formula; symmetry; case; method; calculated bandgap energy [eV]
BiLaOSe₂; P4/nmm, no. 129; (1 0 0)-oriented surface, 4.1 Å film; PBEsol; 1.05
GdPt₃; -; (111)-cut slab, about 9 Å thick; rVV10+U; 0.00